First-principles data

## monoclinic ZrO2 [P21/c], vacancy of O, charge -1, spin 1/2, on the O site with 4 Zr at a mean 2.21 Å, about C1 symmetry, nucleus: Zr with 7 O at 2.05 to 2.29 Å, 5.81 Å from the atom with the most spin
r2SCAN on HSE06 geometries results
remark: not checked against measurements
⁹¹Zr quadrupole coupling constant C_Q: -24.1 MHz

## ordered Hf₀.₅Zr₀.₅O₂ [Pc, no. 7], Va_Hf center, polar orthorhombic phase, Hf and Zr in alternate (001) planes, charge -1, spin 1/2, about C1 symmetry, nucleus: Zr with 7 O at 2.05 to 2.33 Å, 4.18 Å from the atom with the most spin
DD-PBE0 on HSE06 geometries results
remark: the state is in doubt
⁹¹Zr quadrupole coupling constant C_Q: -26.0 MHz
spin-up minus spin-down electron count in the atom's Voronoi cell: 0.000 electrons